Simulation summary

Rh-site Mo at the [1-10] symmetric tilt Σ3 (111) grain boundary in CsCl-type RhAl, one impurity atom per 0.61 nm² by PBEsol (remark: not checked against measurements) → impurity segregation energy at the most favourable site with respect to a substitutional lattice site in bulk RhAl (negative = exothermic) -0.59 eV